First-principles data

| Formula | Symmetry | Functional | Remark | Phononic thermal conductivity κph parallel to the crystallographic a axis at 600 K from the BTE at the r2SCAN level [W/m·K] | Lattice thermal conductivity along the b axis at 600 K (BTE, r2SCAN) [W/m·K] | Lattice thermal conductivity κL in the c direction at 600 K from the phonon BTE with the r2SCAN functional [W/m·K] | Tr(κL)/3 of the isotopically pure material at 600 K (BTE, r2SCAN functional) [W/m·K] | κL along the highest-κ direction at 600 K (r2SCAN, BTE) [W/m·K] |
|---|---|---|---|---|---|---|---|---|
| La₂SiP | Cmcm | r²SCAN | without scattering by electrons; metallic, and in good metals electrons carry most of the heat; the lattice part leaves out scattering by electrons, so may be too high | 5.65 | 1.93 | 5.19 | 4.26 | 5.65 |